Calculated properties

| formula | space group | system | method | remark | result | experimental value |
|---|---|---|---|---|---|---|
| Ta2W3Mo2 | No. 42 | niobium dopant on a tungsten site (Nb_W) (next to 4 Mo and 4 W), 16.7% Nb | DFT (PBEsol) | - | average DOS within approximately ±0.4 eV of the Fermi level 0.559 states/eV per atom | - |
| HfZrAs4(100) slab | No. 31 | 5.5 Å film | DFT (PBE) | doubtful: it includes the strain energy of another functional's geometry | surface energy γ 1.16 J/m2 | - |
| Cr3S4-type FeTi2S4 | C2/m | (001) surface, 5.3 Å film | DFT (PBE) | - | surface energy γ 0.41 J/m2 | - |
| θ-Al2Cu | - | - | DFT (PBE) | doubtful: it includes the strain energy of another functional's geometry | E_f -0.16 eV/atom | formation enthalpy = -9.75 kcal/mol (298 K) |
| In3GaN3As(11-20) slab | No. 156 | 7.1 Å film | revPBE+D3(BJ) | doubtful: it includes the strain energy of another functional's geometry | surface energy γ 0.83 J/m2 | - |
| Ga2Al3Sb5(100) slab | No. 5 | 4.9 Å film | PET-OMAD-S (machine-learned potential) | - | surface energy γ 0.86 J/m2 | - |
| Sc2InGaN4 | No. 11 | - | DFT (PBEsol) | - | cell parameter a 5.449 Å; cell length b 3.153 Å; cell length c 10.46 Å; density ρ 6.183 g/cc; average nearest-neighbor distance ⟨dNN⟩ 2.194 Å; angle β between the conventional lattice vectors a and c 98.95 deg | - |
| NbW2 | Fmmm | (010) surface, 4.5 Å film | DFT-LDA | - | average DOS within approximately ±0.2 eV of the Fermi level 1.079 states/eV per atom | - |
| ZrSiC2(10-10) slab | No. 186 | 5.7 Å film | DFT (PBE) | doubtful: it includes the strain energy of another functional's geometry | surface energy γ 1.41 J/m2 | - |
| B2 HfRu | Pm-3m | (110) surface, 11.4 Å film | DFT (PBEsol) | - | work function 4.44 eV | - |
| HfO2(010) slab | No. 18 | 10.3 Å film | HSE06@PBE | - | ionization potential (IP) 5.45 eV | - |
| Al2PAs | No. 115 | nitrogen dopant on a phosphorus site (N_P), 1 in 8 | HSE06@PBE | - | calculated largest gap near EF 1.742 eV; calculated energy separation between the highest filled and lowest empty states 1.742 eV | - |
| WS2 | No. 194 | two-dimensional (2D) nanosheet, 2 layers | PBE+D3(BJ) | - | average nearest-neighbor distance ⟨dNN⟩ 2.409 Å; z_max − z_min of the atomic positions 9.237 Å; average layer-to-layer distance 6.085 Å | - |
| HfSnSe2Te2 | No. 6 | - | DFT-LDA | - | average DOS within approximately ±0.2 eV of the Fermi level 0.296 states/eV per atom | - |
| Cd3Se2S | No. 36 | - | r2SCAN meta-GGA | - | V/N 27.7 Å3/atom | - |
| HfZrO4 | No. 11 | nitrogen dopant on an oxygen site (N_O) (site 4 of 4), 12.5% N | DFT (PBEsol) | - | total spin magnetic moment of the cell 1 μ_B; maximum local spin moment 0.413 μ_B | - |